Simulation summary

Calculations on Cd2SbAs [P21/c] (temperature: 600, carriers: holes, doping: 19) with r²SCAN yield a ratio of the best axis's peak power factor with holes at 600 K by AMSET to the worst axis's at that doping of 3.2, a peak figure of merit with holes at 600 K for an assumed lattice of 0.59, a holes' deformation potential of 1.5 eV and an electronic permittivity, as AMSET was given it of 19.6.
Calculations on Cd2NiO4 [P4122] (temperature: 600, carriers: holes, doping: 19) with r2SCAN+U yield a ratio of the best axis's peak power factor with holes at 600 K by AMSET to the worst axis's at that doping of 1.2, a peak figure of merit with holes at 600 K for an assumed lattice of 0.36, a holes' deformation potential of 1.2 eV, an electronic permittivity, as AMSET was given it of 8.1 and a static permittivity, as AMSET was given it of 16.4.